formation of the CH2F⁺/Br⁻ ion pair in electron collisions with free CH2FBr molecules; PBE0-D3(BJ)//ωB97X-D3(BJ) (remark: not checked against measurements); 0 K thermochemical threshold energy: 8.81 eV
wurtzite AlN (P63mc), N on Al's site, net spin 1 μB at charge -1 and 2 μB at charge -2; r2SCAN (remark: such values missed their lab check); lattice relaxation energy in charge state -1, starting from the relaxed structure of charge state -2: 1.13 eV
amorphous phase of In-Ga-Zn-O with 1:2:1 cation stoichiometry, In atom (neighbours O at 2.08, 2.14, 2.26 and 2.32 Å; H at 2.01 Å; nearest metal Ga at 2.96 Å; 2.01 Å from the defect) at an O vacancy holding one H (charge 0; as H on metal; the missing O was bonded to 1 In, 1 Ga and 1 Zn; nearest metals Ga at 1.8 Å, In at 2.1 Å, Zn at 2.5 Å, Ga at 2.9 Å and Zn at 3.1 Å); r2SCAN (remark: a learned potential made the glass; it may ionize in a larger cell; this form is never the stable one in HSE06); s contribution to the local spin moment in the PAW sphere: 0.067 electrons; spin-up minus spin-down p occupancy of the atom's PAW sphere: 0.035 electrons; l = 2 spin population in the atom's PAW augmentation sphere: 0.009 electrons
gas-phase reaction SeH(OiPr) → Se + iPrOH; ωB97M-V//PBE0-D3(BJ) (remark: not checked against measurements); reaction enthalpy at 298 K: 89.8 kJ mol⁻¹; ΔG (298 K, 1 bar): 52 kJ mol⁻¹; ΔG (500 K, 1 bar): 26 kJ mol⁻¹; ΔG (700 K, 1 bar): 0.0 kJ mol⁻¹
aqueous-phase C7H5NO4, singlet, protonated at carboxyl O ×2; ligand, in any protonation state: dipicolinate; B3LYP-D4/C-PCM with 12 explicit outer waters; average number of HBs donated to the outer solvating waters: 2; average number of HBs accepted from the outer solvating waters: 3.7
rs-Al0.75Sc0.25N with 8.33 cation% In, fully relaxed, single Al32Sc12In4N48 SQS; HSE06 on r²SCAN+rVV10 geometries (remark: not checked against measurements); ΔE_VBM with respect to the wurtzite phase (aligned at anion sites): 0.89 eV; CBM relative to wurtzite CBM (aligned at the anions): -0.40 eV
Pca2_1 HfO2 (010) slab in vacuum (2 cation layers), bulk P along [001], H2O surface density of 2 per 26 Å² on each of the two faces; HSE06 on r²SCAN+rVV10 geometries (remark: the same calculation in r2SCAN+rVV10 missed its lab check); surface energy per unit area (mean of both faces, relative to the crystal and free H2O at 0 K): 0.0 J/m^2; adsorption energy per H2O relative to the bare film (negative if favorable): -1.495 eV
WAlB MAB phase; RPBE + Boltzmann transport (remark: the same calculation in r2SCAN missed its lab check); λa at 295 K, electron mean free path from (ρλ)_a/ρph,a: 10.7 nm; b-axis electron mean free path at 295 K, ρλ/ρph: 8.80 nm; electron mean free path in the c direction at 295 K, as the ρλ product over the electron-phonon resistivity: 10.6 nm; current-weighted electron mean free path along the a axis at 295 K: 12.3 nm; current-weighted average electronic mean free path in the b direction at 295 K: 9.71 nm; λe along c (current-weighted, T = 295 K): 12.2 nm
Co(tmeda)(C2H4)Cl adsorbed on Al/Co-terminated CoAl(110), tmeda: tetramethylethylenediamine; rev-vdW-DF2 (remark: a pose with a barely broken bond is lower; some starts fell apart, so it may be short-lived); maximum C–N bond distance in the adsorbate: 1.49 Å; intramolecular Co–N bond length of the adsorbed species: 2.15 Å; intramolecular Co–Cl bond length of the adsorbed species: 2.54 Å
amorphous phase of In-Ga-Zn-O with 4:1:1 cation stoichiometry, O atom (neighbours In at 2.14 Å (which has 5 O), In at 2.18 Å (5 O), In at 2.22 Å (4 O), In at 2.23 Å (5 O); 2.48 Å from the defect) at an O vacancy (charge 0; the missing O was bonded to 3 In; nearest metals In at 1.5 Å, In at 1.9 Å, In at 2.9 Å, In at 3.5 Å and In at 3.7 Å); HSE06 ΔSCF on r²SCAN geometries (remark: not checked against measurements; a learned potential made the glass; the structure isn't a minimum in HSE06); EB(O 1s) − ⟨EB(O 1s, defect-free film)⟩: 0.11 eV
unsupported 6-cation-layer ZrO2 (010) slab cleaved from the monoclinic P21/c phase, 1 added O (peroxo) per side per 27 Å² cell; HSE06 on r²SCAN+rVV10 geometries (remark: not checked against measurements; the k-mesh can miss a band edge); EA (bulk band edge, mean of both faces): 3.63 eV
Hf(OMe)4 adsorbed on bare RuO2(110), 0.85 intact molecules per nm²; r²SCAN+rVV10 (remark: the slab's magnetism is unchecked; the slab's magnetism is probably much exaggerated); Bader charge on the adsorbate (net, positive for electron loss): 0.38 e; adsorbate-induced work function change: -0.30 eV; absolute Hirshfeld spin moment of the adsorbate: 0.15 μB